Computed values

SiH3Cl adsorbed on bare Mo(110), coverage 0.89 per nm², intact
functional: vdW-DF2
remark: at best metastable, as a reacted form is lower in r2SCAN+rVV10
shortest bond from adsorbate Si to surface Mo: 2.56 Å